r²SCAN run on TaVB3 (Cmcm) finished: CIE L* = 80, redness (a*) = 0.00, b* = 6, CIELAB chroma C* = 6
r²SCAN run on Cu2PdGe (Fmmm) finished: 3d orbital population per Cu atom (occupied states) = 9.8, Cu 3d-band center vs. EF (occupied states) = -3.12 eV, 4d orbital population per Pd atom (occupied states) = 9.3, Pd 4d-band center vs. EF (occupied states) = -3.71 eV, 4s orbital population per Ge atom (occupied states) = 1.5, Ge 4s-band center vs. EF (occupied states) = -9.26 eV
r2SCAN+rVV10 run on Ba2CuUS5 (Cmc21) finished: ΔHf = -1.8 eV per atom
r²SCAN run on RbNa2NiO2 (I4/mmm) finished: electron effective mass = 29.00 m_e
r2SCAN+rVV10 run on C10H8MnO6 (C2/c) finished: elastic tensor component C44 = 6.5 GPa, elastic tensor component C55 = 11.9 GPa, elastic tensor component C66 = 7.3 GPa, elastic tensor component C15 = 4.0 GPa, elastic tensor component C25 = -4.9 GPa, elastic tensor component C35 = 0.7 GPa
r²SCAN run on YNi2Ge (Pnma) finished: average Bader volume of Y = 14.8 Å³, average Bader volume of Ni = 15.4 Å³, average Bader volume of Ge = 17.2 Å³
r²SCAN run on Na2LaPuO6 (P21/c) finished: calculated band gap = 2.1 eV
r2SCAN+rVV10 run on C28H32N2Si2 (P-1) finished: VB1–VB2 splitting = 0.46 eV
r²SCAN run on Sc6P5S (C2/m) finished: σ_abs/V for a small spherical nanoparticle in water at λ = 400–700 nm = 12 μm²/μm³, σ_abs/V for a small spherical nanoparticle in water at λ = 700–1350 nm = 4.8 μm²/μm³
r2SCAN shifted to the HSE06 gap run on MgP2 (P43212) finished: ordinary refractive index at 589 nm = 2.97, refractive index at 589 nm for light polarized along c = 2.77
r²SCAN run on Sr5AuIn4 (P4/mmm) finished: reflectivity for light of wavelength 450 nm = 54 %, reflectivity for light of wavelength 550 nm = 55 %, reflectivity for light of wavelength 633 nm = 64 %, reflectivity for light of wavelength 650 nm = 66 %
r²SCAN run on Y2RuGa4Ge2 (I4/mmm) finished: elastic tensor component C11 = 154 GPa, elastic tensor component C12 = 41.2 GPa, elastic tensor component C13 = 63.7 GPa, elastic tensor component C33 = 168 GPa, elastic tensor component C44 = 47.3 GPa, elastic tensor component C66 = 46.9 GPa